DFT results

AFQMC run on aluminium monoxide (AlO) (space group No. 139) finished: E_coh = 5.757 eV/atom